Calculated properties

Calculations on an ordered monolayer of the phosphonic acid C12H27O3P (R-PO(OH)2 → RPO3H* + ½ H2, R = dodecyl) on adsorbate-free Pt(111) surface (4.28 molecules/nm², 2 per cell) with rev-vdW-DF2 (remark: this kind of calculation missed its lab check; such changes were mostly too negative) yield a work function shift ΔΦ on coating of -2.19 eV.
Calculations on a Si atom (bonded to 3 O at 1.56 to 1.66 Å and 1 F at 1.66 Å; bonded to the added F; 0.6 Å into the amorphous HfO2 from the SiO2/HfO2 interface nearest the channel's upper face) at an O vacancy with added F (charge +1; at the SiO2/HfO2 interface nearest the channel's upper face) in a stack of La-doped HfO₂/SiO₂ dielectric stack on the (001) surface of silicon with PBEsol ΔSCF on HSE06 geometries (remark: atoms' shifts narrowly missed their lab check; one small model of the interface; a final state kept from drawing electrons into an empty level; the frozen core made Si's shifts 12% too large in test molecules; includes this model's interface dipole) yield a BE(Si 2p) − mean BE(Si 2p inside defect-free Si) of 3.93 eV, a Si 2p initial-state shift with respect to the average binding energy in the interior of the silicon without the defect of 1.94 eV and a final-state shift ΔE_FS(Si 2p) from the mean line inside defect-free Si of 1.99 eV.
With LAK on r²SCAN geometries, we obtain for β-Ga2O3 (C2/m) with Mn on 8.33% of the Ga sites (3.2×10²¹ cm⁻³) (periodic array of neutral dopants, site beside 6 O, at the undoped r2SCAN lattice, site symmetry m, no spin-orbit coupling) (remark: not checked against measurements; another form is close in energy, and other methods may prefer it) a VBM shift upon doping, with host-core alignment of 0.006 eV, a Bloch spectral weight of the VB edge of 86 %, a Mn contribution to the valence band maximum of 2.7 %, an exchange splitting of the valence band maximum (minority minus majority spin) of 0.026 eV, an E_C(doped) − E_C(undoped) with the host cores aligned of 0.205 eV and a remaining spectral weight at the bottom of the conduction band of 96 %.
With r2SCAN, we obtain for vacancy-assisted Ir migration in hexagonal Zr (P6₃/mmc) (replacing zirconium, with a zirconium-site vacancy as its partner) a local magnetic moment on Ir in the most stable configuration of 0 Bohr magnetons, a ΔV_rel (ground state) of -25.1 Å^3 and a d_min(Ir-Zr) in the lowest-energy configuration of 2.76 Å.
Calculations on the band of the S-H stretch of SH bonded to Ge (mixed with the S-H stretch of weakly hydrogen-bonded SH bonded to Ge; 2 modes per cell) at the reacting site before the step S-H* + Hf(NMe2)4 → S-Hf(NMe2)3* + HNMe2 on Ge(100)-(2×1), with one SH and one H on each dimer, and every SH on the same side of the row (1.3 nm² cell) with rev-vdW-DF2 (remark: not checked against measurements) yield an infrared band strength per cell for out-of-plane polarisation of 0.0 km/mol.
Calculations on a Zn atom (bonded to 4 O; 2.64 Å from the defect) at an O vacancy holding one H (charge -1; as H on metal; the missing O was bonded to 2 Ga and 1 Zn; nearest metals Ga at 1.5 Å, Ga at 1.5 Å, Zn at 2.1 Å, Zn at 3.5 Å and Zn at 3.6 Å) in amorphous InGaZnO_x (In/Ga/Zn molar ratio 1/4/1) with HSE06 on r²SCAN geometries (remark: such values missed their lab check; a learned potential made the glass; metals trap two of the electrons, and in HSE06 such forms are almost never as stable as charge +1) yield a ⁶⁷Zn quadrupole coupling C_Q (eQV_zz/h) of 40.2 MHz.
With optB88-vdW//rev-vdW-DF2, we obtain for the reaction SiHCl3* → SiHCl2* + Cl* on Si-terminated MnP-type RhSi(011) (axes b < a < c) precovered with 7.6 Cl per nm² (simulation cell of 1.58 nm² in the surface plane) (remark: the same calculation in rev-vdW-DF2 missed its lab check on clean surfaces' barriers; the layer rearranges into a higher form than its reference, and a lower one may exist) a transition-state energy relative to the adsorbed reactant of 2.15 eV and an E_TS relative to the gas-phase reactant of 1.69 eV.
Calculations on SiH3N(CH3)2 adsorbed on Si-terminated tetragonal MoSi2(112) precovered with 1.8 C6H6 per nm² (1.65 nm² cell) with rev-vdW-DF2 (remark: this method missed its lab check on clean surfaces; an adsorbed state may be short-lived) yield a ΔE_ads (negative for stable adsorption) of -0.78 eV.
With CCSD(T)//ωB97X-D3(BJ), we obtain for the vapor-phase conversion of SiHCl₃ and SiF₄ into SiCl₃F and SiHF₃ by exchange of ligands (remark: not checked against measurements) a singlet TS enthalpy relative to isolated reactants (T = 298 K) of 202.3 kJ/mol.
Calculations on the reaction SiH3CH3(g) → SiH2CH3* + H* (dissociative adsorption) at two top atoms that face each other across a trough (bare Si and bare Si) on otherwise H-terminated Si(110) (1.25 nm² slab cell) with HSE06-D3(BJ)//r²SCAN+rVV10 (remark: r2SCAN+rVV10 missed its lab check on barriers) yield a transition-state energy relative to the adsorbed state of 0.06 eV, an energy of the transition state above the separated reactants of -0.34 eV, a barrier for the reverse reaction of 2.23 eV and an overall reaction barrier, maximum energy rise from any state to a subsequent state of 0.06 eV.
With rev-vdW-DF2, we obtain for an ordered monolayer of the phosphonic acid C18H39O3P (R-PO(OH)2 → RPO3H* + ½ H2, R = octadecyl) on bare θ-TaN(0001), ending in Ta (3.84 molecules per nm², 2 per cell) (remark: not checked against measurements; the uncoated surface has a lower, rebuilt form; a head's P has sunk onto the metal, so it's no plain phosphonate; a packing that reacted further is lower, so the layer may not last; a proton has passed between the heads, so the equation gives their average form) a monolayer formation energy per molecule from the uncoated substrate and the vapor (negative values favorable) of -4.79 eV and a SAM formation energy per area vs the unfunctionalized surface and gas-phase precursor (favorable when negative) of -18.4 eV/nm².
Calculations on an O atom (bonded to 4 In; 3.55 Å from the defect) at an O vacancy (charge 0; the missing O was bonded to 4 In; nearest metals In at 1.9 Å, In at 2.2 Å, In at 2.3 Å, In at 2.7 Å and In at 3.9 Å) in amorphous InGaZnO_x (In/Ga/Zn molar ratio 4/1/1) with HSE06 on r²SCAN geometries (remark: such values missed their lab check; a learned potential made the glass) yield a C_Q(¹⁷O) of 2.69 MHz.
With RPBE//r²SCAN+rVV10, we obtain for the ligand transfer Cl* + CH3COOH → CH3COO* + HCl, which hands CH3COO to a top Cu atom (originally bonded to 3 Cl) on CuCl (110) (lateral cell area of 1.60 nm²) (remark: r2SCAN+rVV10 missed its lab check on barriers; no saddle was found; the ligand ends on another atom; the product has a lower form; the whole slab distorted, so it may not be the real surface) a ΔE‡ relative to the adsorbed state of 0.97 eV.
Calculations on a Zn atom (neighbours O at 1.98, 1.99 and 2.00 Å; H at 1.60 Å; nearest metal Zn at 2.77 Å; 1.6 Å from the defect) at an O vacancy holding two H (charge 0; as two H on metals; the missing O was bonded to 1 Ga and 2 Zn; nearest metals Ga at 1.9 Å, Zn at 1.9 Å, Zn at 2.1 Å, Zn at 3.1 Å and Ga at 3.3 Å) in amorphous InGaZnO_x (In/Ga/Zn molar ratio 1/1/2) with HSE06 on r²SCAN geometries (remark: such values missed their lab check; a learned potential made the glass; the sign means little, as η is near 1) yield a ⁶⁷Zn quadrupole coupling C_Q (eQV_zz/h) of -17.3 MHz and a η_Q of 0.88.
Calculations on W on Al sites at the coincidence-matched bcc Ta(110)/NiAl(110) interface (0.70 nm² of interface per solute atom, supercell with 2:3 surface cells, rotation angle 0°, in-plane strains in Ta of 0.1% and 0.1%) with PBEsol (remark: the same calculation in r2SCAN missed its lab check; an idealized interface, with no sites tried inside the Ta; the conductor would break within itself first) yield a solute-induced change in the work of separation per solute atom in the Rice-Wang model, solute on the NiAl side after fracture (negative = embrittling) of 0.19 eV.
Calculations on perovskite LaLuO3 ((110) film at -2% biaxial strain, space group Pnma) with PBEsol (remark: not checked against measurements) yield a lowest zone-centre optical mode frequency (20-atom cell, LO–TO splitting neglected) of 77 cm-1 and a highest Γ-point optical phonon frequency (20-atom cell, without LO-TO splitting) of 648 cm-1.
With r²SCAN ΔSCF on r²SCAN+rVV10 geometries, we obtain for a Zr atom (bonded to 4 Cl, and to 2 O of the surface) of intact adsorbed ZrCl4 on bare a-Al₂O₃ (areal coverage of 0.90 per square nanometer) (remark: its lab check passed, but had no case like this; one small patch, and a learned potential made the glass; its calibration, in a metal, may not carry over; at best metastable, as a reacted form is lower; less sure for a transition metal in a compound) a Zr 3d5/2 BE (vs. E_vac of the adsorbate-free surface, one-point calibration to experiment) of 188.42 eV.
Calculations on a Si dangling bond (backed by three Si, a centre of the Pb family) with added NH2 near the interface of SiO2 on Si0.75Ge0.25(110) strained to Si (0.8 Å into the Si0.75Ge0.25 from interface 2) with HSE06 (remark: one site in one model; its depth differs with its charge) yield a net spin polarization N↑ − N↓ in charge state 0 of 0.00 Bohr magnetons.
With transition-state theory on rev-vdW-DF2//r²SCAN+rVV10, we obtain for the reaction O-SiH(NMe2)2* + H2O → O-Si(NMe2)2(OH)* + H2 (co-reactant's ligand exchange; following O-H* + SiH(NMe2)3 → O-SiH(NMe2)2* + HNMe2; the grafted Si is bonded to one O of the surface) on OH-terminated α-cristobalite SiO₂(101) with 4.9 OH nm⁻² as single silanols (periodic cell with a 1.63 nm² cross section) (remark: r2SCAN+rVV10 missed its lab check on barriers; a higher saddle may lie on the way) a log10 k for the surface reaction of the adsorbed reactant (k in s⁻¹, 300 °C) of -1.2 and a log10 k for the surface reaction of the adsorbed reactant (k in s⁻¹, 400 °C) of 0.8.
Calculations on WBr₅* on CH₃-precovered Si-terminated t-WSi₂(112) (4.8 CH₃ per nm²) (simulation cell of 1.24 nm² in the surface plane) with rev-vdW-DF2 (remark: the surface itself rearranges; the layer rearranges into a higher form than its reference, and a lower one may exist) yield a shortest W–Si bond length between adsorbate and surface of 2.45 Å, a minimum W-W bond length between adsorbate and surface of 3.28 Å, a shortest Br–W bond length between adsorbate and surface of 2.69 Å, a shortest Br–Si bond length between adsorbate and surface of 2.51 Å and a longest tungsten-bromine bond length in the adsorbate of 2.68 Å.
Calculations on an O atom (neighbours Ga at 1.89 Å (which has 5 O), In at 2.11 Å (4 O), In at 2.42 Å (6 O), In at 2.61 Å (6 O); 2.82 Å from the defect) at an O vacancy with one H 2.5 Å away (charge -1; as H on metal; the missing O was bonded to 2 In, 1 Ga and 1 Zn; the metals nearest to the vacant site are In at 1.8 Å, In at 1.9 Å, In at 2.7 Å, In at 3.3 Å and Ga at 3.6 Å) in amorphous InGaZnO_x (In/Ga/Zn molar ratio 5/1/3) with HSE06 on r²SCAN geometries (remark: such values missed their lab check; a learned potential made the glass; it may ionize in a larger cell; metals trap two of the electrons, and in HSE06 such forms are almost never as stable as charge +1) yield a C_Q(¹⁷O) of -2.64 MHz and a η_Q of 0.67.
Calculations on a C atom (in C8H21N2Si; bonded to N and 3 C; one of 2 alike) of reacted SiH2(NHtBu)2 (split into C8H21N2Si (on Mo) and H (on Mo)) on bare Mo(110) slab (areal coverage of 0.65 per square nanometer) with r²SCAN+rVV10 (remark: other products may be lower) yield a length of the C–N bond of 1.50 Å, a d_min(C–C) of 1.52 Å, a length of the longest carbon–carbon bond of 1.53 Å and a vertical distance above the highest heavy atom of the adsorbate-free surface of 3.6 Å.
With r²SCAN ΔSCF, we obtain for a Ba dopant on a Hf site next to a Nb dopant on a Hf site in baddeleyite-type HfO₂ (charge -1, atom: Ba with 8 O at 2.36 to 3.36 Å, part of the defect) (remark: such values missed their lab check, which had only other elements) a Ba 3d XPS chemical shift vs. Ba on the Hf site (q = -2) of 0.33 eV, an initial-state Ba 3d binding-energy shift with respect to the Ba_Hf defect with charge -2 of 0.33 eV and a final-state contribution to the Ba 3d core-level shift relative to Ba on the Hf site in charge state -2 of 0.00 eV.
Calculations on a Mg dopant on a Sn site in tetragonal rutile SnO₂ (M_tot = 3 μ_B at q = +1, M_tot = 2 μ_B at q = 0) with r2SCAN (remark: the same atoms are lower as another defect; the spin is unsure; one charge would lose its carrier to a band; this method missed its lab check) yield a (+/0) donor level above the valence band of -0.28 eV and a (+/0) donor level below the conduction band of 2.06 eV.
Calculations on a Zn atom (with a share of the trapped electrons; neighbours O at 1.96, 2.01 and 2.16 Å; nearest metal Ga at 2.61 Å; 1.9 Å from the defect) at an O vacancy holding one H (charge -1; as H on metal; the missing O was bonded to 1 Ga and 3 Zn; nearest metals Ga at 1.7 Å, Zn at 1.9 Å, Zn at 2.1 Å, Zn at 2.3 Å and Ga at 3.5 Å) in amorphous Ga-Zn oxide (Ga:Zn = 1:2) with LAK on r²SCAN geometries (remark: such values missed their lab check; a learned potential made the glass; metals trap two of the electrons, and in HSE06 such forms are almost never as stable as charge +1) yield a ⁶⁷Zn quadrupole coupling C_Q (eQV_zz/h) of 19.5 MHz and a η_Q of 0.51.
Calculations on thermal Ru ALD on Ru(10-11) using Ru(C₆H₆)(chd) followed by H₂O (doses: 10 Pa for 2 s then 100 Pa for 10 s, with 5 s purges, chd: 1,3-cyclohexadiene) with a mean-field microkinetic model on optB88-vdW//rev-vdW-DF2 (worse than guessing on published processes) (remark: this model missed its lab check; the model has no sink for the precursor's carbon, so any that stays limits growth; no sign that the precursor is stable) yield a highest temperature of the ALD window, scanned from 50 to 400 °C of 400 °C.
Calculations on interstitial H close to the interface of a nitrided SiO₂ layer on 4H-SiC(11-20) (1.4 Å into the amorphous SiO2 from interface 1, bonded to 1 N at charge +1, bonded to 1 Si at charge -1, Fermi level at the VBM of 4H-SiC, against H2 molecules) with HSE06 (remark: one site in one model; the H stays a proton, with its electrons on the stack's own atoms; not checked against measurements) yield a formation energy of the defect with charge q = 0 of 2.11 eV.
Calculations on RhF6 adsorbed on Rh(111) precovered with 9.9 O per nm² (1.01 nm² cell) with RPBE//rev-vdW-DF2 (remark: the same calculation in rev-vdW-DF2 missed its lab check on clean surfaces; the layer rearranges into a higher form than its reference, and a lower one may exist; the search may have missed a lower arrangement of the layer) yield a ΔE_ads (negative for stable adsorption) of -1.13 eV and a weakening of adsorption relative to the clean surface (positive if weaker) of 1.93 eV.
With LAK on r²SCAN geometries, we obtain for crystalline InGaZnO₄ (R3m) at a substitutional Mn doping level of 1.4×10²¹/cm³ (Ga-site fraction 11.1%) (crystalline, Ga and Zn in distinct layers, ordered neutral dopants, lattice constants fixed at pristine r2SCAN values, SOC neglected) (remark: not checked against measurements; the valence band edge is ill-defined) a calculated band centre of the majority-spin Mn d impurity band in the band gap above the VBM of 0.080 eV, a calculated onset of the majority-spin Mn d-derived gap states above the VBM of -0.06 eV, a calculated top of the majority-spin Mn d impurity band in the band gap, measured from the valence band maximum of 0.15 eV, an electron filling of the spin-majority Mn d-derived gap level of 100 % and a PDOS weight on Mn of the majority-spin Mn-d in-gap state of 46 %.
With PBE0-D3(BJ)//ωB97X-D3(BJ), we obtain for the reactant complex of the gas-phase protolysis Co(tmeda)Cl2 + (CH3)3CNH2 → Co((CH3)3CNH)(tmeda)Cl + HCl (quartet; tmeda: tetramethylethylenediamine) (remark: not checked against measurements) a H(298 K) − ΣH(free reactants, 298 K) of -51.2 kJ/mol.
With r2SCAN, we obtain for an added O atom (bonded to 5 Ti at 2.09 to 2.33 Å; in the electrode's outer plane) at O on N's site (in the electrode's outer plane) in a stack of TiN(001)/m-ZrO₂(010)/TiN(001) stack (remark: one small model of the interface; the stack has a lower, rebuilt form; the stack's own moments are left out) an O Bader charge (ground state) of -1.41 e.
Calculations on dissociation of adsorbed AlCl₃ into AlCl₂* and Cl* on the Al/Sc-terminated (111) surface of Al₃Sc at a Cp precoverage of 3.0 nm⁻² (simulation cell of 2.03 nm² in the surface plane) with harmonic transition-state theory on optB88-vdW//rev-vdW-DF2 (remark: the same calculation in rev-vdW-DF2 missed its lab check on clean surfaces' barriers; the surface itself rearranges; the saddle has no imaginary mode on a rigid slab; may include a further rebuilding of the surface; may be too fast, as any rise to the separated fragments isn't counted) yield a base-10 logarithm of the forward reaction rate constant in s⁻¹ at 200 °C of 8.4, a base-10 logarithm of the forward reaction rate constant in s⁻¹ at 300 °C of 9.1 and a base-10 logarithm of the forward reaction rate constant in s⁻¹ at 400 °C of 9.6.